First-principles data

compound & space group & functional & result \\
\hline
Mn4Fe8GeSi3 & R-3m & DFT-r2SCAN & mean Bader charge on manganese atoms 0.53 e; mean Bader charge on iron atoms -0.23 e; mean Bader charge on germanium atoms -0.22 e; mean Bader charge on silicon atoms -0.02 e \\
HfNbSn & P4/nmm & DFT-r2SCAN & mean Bader charge on hafnium atoms 1.25 e; mean Bader charge on niobium atoms 0.36 e; mean Bader charge on tin atoms -1.61 e \\